First-principles data

Formula  Symmetry  System  Functional  Result
(100) TaTiAlO6 surface  P4_2nm  6.9 Å slab  AM05  electron affinity 5.2 eV
CuAsO2  -  neutral vacant O site (Va_O) in a sheet, 32 atoms/cell  DFT-LDA  calculated largest energy gap near the Fermi level 1.741 eV; calculated HOMO-LUMO energy gap ΔE_HL 1.741 eV
SnPt2Sr2  C2/c  -  GGA-PBEsol  formation enthalpy -0.9 eV per atom
Co2Ni2GeSi3  Fmm2  (110) surface, 6.6 Å film  GGA-PBEsol  surface energy per unit area 1.4 J m⁻²